Computed values

Task: estimate the r²SCAN with semicore states result for an O atom (bonded to 1 In, 1 Ga and 1 Zn at 1.86 to 2.13 Å) in non-crystalline InGaZnO₄ (sample 8, generated by quenching, no defect introduced) (remark: such values missed their lab check; a learned potential made the glass).
Answer: oxygen-17 quadrupolar coupling C_Q -4.23 MHz